DFT results

Crystal & Space group & System & Method & Remark & Result \\
\hline
bare amorphous InGaZnO4 & - & etch step (*Cl)2(*OH)3InCl → the surface without it + InCl3(g) (InCl3 leaving; once the site has reacted with 3 HCl), 1.16 nm² cell & RPBE//r2SCAN+rVV10 & not checked against measurements; one patch of a glass that a learned potential made & energy of reaction with the products at infinite separation 0.45 eV \\
atomic H overlayer on Si-terminated IrSi(011), with axes b < a < c & - & 1.57 nm² of surface per periodic cell & RPBE//rev-vdW-DF2 & not checked against measurements; the thin slab's top layer has slid & ΔE_f per adsorbate at 15.3 nm^-2 vs. H2(g), mean -0.29 eV \\
SiHCl3/δ-Ni2Si(100) (Ni-terminated, axes b < a < c) & - & - & r2SCAN+rVV10//rev-vdW-DF2 & the same calculation in rev-vdW-DF2 missed its lab check; some starts fell apart, so it may be short-lived & energy of adsorption (negative = exothermic) -1.81 eV; formation energy referenced to gas-phase HCl, SiH4 and H2 -4.35 eV \\
a (001) superlattice of perovskite SrTiO3 and LaAlO3 & - & 3 and 1 cation planes in turn, stress-free & DFT-LDA & not checked against measurements & energy measured from the phase-separated perovskites 0.75 SrTiO3 + 0.25 LaAlO3 19.4 meV per formula unit \\
InP & F-43m & under a constant hydrostatic tension of 2 GPa, in shear on (111) along [11-2], other stresses relaxed, stress and strain counted from the hydrostatic state & RPBE & - & Cauchy shear stress τ under 42% shear deformation 4.76 GPa; Cauchy shear stress τ under 45.5% shear deformation 4.71 GPa; Cauchy shear stress τ under 49% shear deformation 4.60 GPa \\
polar orthorhombic (Pca21) ZrO2 with In on 12.5% of the cation sites and compensating vacancies on 3.12% of the O sites & - & stress-free, one quasi-random Zr28In4O62 cell, lowest unconstrained path found for polarization reversal in 32 formula units & r2SCAN+rVV10 & - & transition-state cell volume normalized per cation site 34.17 Å^3; calculated electronic band gap (at the transition state) 4.1 eV \\
Al(CH2CHCH2)(CH3)2 adsorbed on Al/Ir-terminated IrAl(110) & - & - & r2SCAN+rVV10//rev-vdW-DF2 & the same calculation in rev-vdW-DF2 missed its lab check; some starts fell apart, so it may be short-lived & energy of adsorption (negative = exothermic) -3.23 eV; formation energy referenced to solid Al and gas-phase CH4 and H2 1.81 eV \\
gaseous HfCp⁻ & - & triplet, anion of: (cyclopentadienyl)hafnium & ωB97M-V//ωB97X-D3(BJ) & more diffuse functions might bind the anion more & E_el(S = 0) − E_el(S = 1) 0.16 eV \\
diamond cubic Si & Fd-3m & vacancy of Si next to interstitial F, charge 0, spin 1/2, about Cs symmetry, nucleus: Si with 4 Si at 2.35 to 2.36 Å, 5.82 Å from the atom with the most spin & hybrid DFT (HSE06) & the isotropic part lacks core polarization & ²⁹Si a_iso -20.3 MHz; anisotropic part b of the silicon-29 hyperfine interaction (where A∥ = a + 2b) -2.11 MHz \\
TS2 for cleavage of the Hf–O bond of the HfO2 model cluster Hf(OH)3-OHf(OH)3 by HBr in water & - & 3 further explicit waters, etchant at 1 mol/L, its parts already together, a path on which the metal first binds the new group; at this point: Hf-O breaks & B3LYP-D4/C-PCM & - & Hf-O bond distance (bond to the leaving group) 3.193 Å; imaginary-mode frequency ν_i (magnitude) 84 cm^-1 \\
Si at the Σ5 (210)[001] symmetric tilt grain boundary in fcc Rh & - & most stable site, one solute atom per 0.81 nm² & DFT (r2SCAN) & - & minimum Si-Rh distance from the solute 2.29 Å; q_Bader of the Si solute 1.00 e; Voronoi volume V_V of solute Si 13.3 Å^3 \\
amorphous Al2O3 with 7.2 OH per nm² & - & reaction MoCl5 → MoCl4* + Cl* at a full inhibitor layer of ethanethiol (bound by EtSH + OH* → C2H5S* + H2O; 4.5 per nm²), 1.11 nm² cell, gas at 10 Pa & transition-state theory on HSE06-D3(BJ)//r2SCAN+rVV10 & not checked against measurements; from a constrained structure, not a true saddle; one patch of a glass that a learned potential made; the slab has a lower form; with estimated vibrations & log10 of the forward rate constant from the adsorbed state (s⁻¹) at 400 °C -3.1 \\
TiF4 + H2O2 → Ti(OOH)F3 + HF (gas-phase protonolysis) & - & - & PBE0-D3(BJ)//ωB97X-D3(BJ) & the same calculation in ωB97M-V missed its lab check on activation energies & enthalpy of the singlet transition state relative to the separated reactants at 298 K 24.4 kJ/mol \\
bare (100) face of TiN & - & C atom (bonded to 2 H and 2 C; one of 2 alike) of intact adsorbed BuNH2, areal coverage of 0.86 per square nanometer & r2SCAN on r2SCAN+rVV10 geometries & - & ground-state partial charge on C from Bader analysis 0.10 e; max–min spread in initial-state C 1s chemical shifts among like atoms 0.10 eV \\
Ir/Ir(111), single adatom at an A-type step with alternating Ir and Ag edge atoms & - & - & r2SCAN+rVV10 & this method missed its lab check on barriers; the adatom is metastable, as it's lower once it enters or rearranges the surface; the added element's arrangement is assumed & terrace migration energy for hopping, upper terrace 0.576 eV; ledge diffusion barrier, hopping at the foot of the step 1.239 eV; E_hop for descent over the step (from the upper edge) 1.478 eV; ESB for a descending hop (descent transition state relative to terrace transition state) 0.746 eV; step-edge exchange barrier for downward transport, referenced to the adatom at the upper edge 0.466 eV; ESB for descent by exchange (descent transition state relative to terrace transition state) -0.266 eV \\
zinc-blende AlAs & F-43m & Si on Al's site & r2SCAN with HSE06 band edges & a further charge may be stable; this method missed its lab check & highest stable charge state 1 e; lowest stable charge state q 0.00 e \\
WHCl3⁺ + Cl + 2e⁻ channel in electron ionization of gaseous WHCl4 & - & - & B2GP-PLYP-D3(BJ)//ωB97X-D3(BJ) & not checked against measurements & 0 K thermochemical limit for the reaction 11.10 eV \\
interstitial Bi in fluorinated silica glass (SiOF) containing 7% F & - & q = 0 e, averaged over the simulation cells & HSE06 on r2SCAN geometries & not checked against measurements; the glass is a bond-switching model; charge or spin leaves the guest in some cells & ΔE‡ for 10 Å migration from the lowest-energy site 2.09 eV \\
bare (110) face of RuAl & - & Br atom (bonded to 2 Ru of the surface) of reacted TiBr4 (split into Br3Ti (on Al and Ru) and Br (on Ru)), areal coverage of 1.00 per square nanometer & r2SCAN on r2SCAN+rVV10 geometries & other products may be lower & ground-state partial charge on Br from Bader analysis -0.47 e; Bader charge on Br in the core-hole state, including the charge of the hole -0.02 e; Bader electrons gained by the adsorbate upon core-hole creation (overestimates the charge transfer) 0.63 \\
V_O in a-In-Ga-O (In:Ga = 1:1) & - & sample-averaged value & HISS + transition-state theory with r2SCAN prefactors & a learned potential made the glass; not checked against measurements & log D (base 10, D in cm²/s) for the +2 charge state at 100 °C -23.1; log D (base 10, D in cm²/s) for the +2 charge state at 200 °C -18.5; log D (base 10, D in cm²/s) for the +2 charge state at 300 °C -15.6; log D (base 10, D in cm²/s) for the +2 charge state at 400 °C -13.5 \\
the gas-phase dissociative electron attachment e⁻ + Mo(MeCp)2 → Mo(MeCp) + MeCp⁻ & - & - & B2GP-PLYP-D3(BJ)//ωB97X-D3(BJ) & not checked against measurements & 0 K thermochemical limit for the reaction 4.12 eV \\
HfO2 & Pca21 & F on O's site next to F on O's site, in its lowest form at each charge & hybrid DFT (HSE06) & the pair may not be bound; it may have changed its form; not checked against measurements & Fermi level above E_V at which the stable charge state changes between +2 and 0, with +2% biaxial strain in the (001) plane 5.211 eV \\
a 5-layer stack of BN in Ab Ca Bc Cb Ba stacking & - & sites lettered from the bottom, anions in capitals & HSE06 on r2SCAN+rVV10 geometries & not checked against measurements & VB maximum position w.r.t. the vacuum above the slab (at 0.93 of the Γ→K segment) -6.530 eV; fraction of the VBM probability density in layer 1 from the bottom 0.00 %; fraction of the VBM probability density in layer 2 from the bottom 5 %; fraction of the VBM probability density in layer 3 from the bottom 43 %; fraction of the VBM probability density in layer 4 from the bottom 46 %; fraction of the VBM probability density in layer 5 from the bottom 6 % \\
AlHI* → AlI* + H* on Mo(110) & - & - & harmonic transition-state theory on RPBE//rev-vdW-DF2 & an adsorbate has partly split & log10 k_fwd (s⁻¹) at 200 °C 12.9; log10 k_fwd (s⁻¹) at 300 °C 12.9; log10 k_fwd (s⁻¹) at 400 °C 12.9 \\